{"compound": "Zr2Al", "space_group": "I4/mcm, no. 140", "system": "+0.8% biaxial strain in the (001) plane", "method": "DFT-PBE", "average DOS within approximately ±0.2 eV of the Fermi level [states/eV per atom]": 1.090}
{"compound": "InGaCuO4", "space_group": "R3m", "system": "+1% uniaxial strain along [0001]", "method": "DFT-PBEsol", "average DOS within approximately ±0.2 eV of the Fermi level [states/eV per atom]": 0.352, "degree of spin polarisation around E_F [%]": -83.08, "largest on-site spin moment [μB]": 0.614, "strain energy E_s [meV/atom]": 0.552, "uniaxial stress (tension positive) [GPa]": 1.082}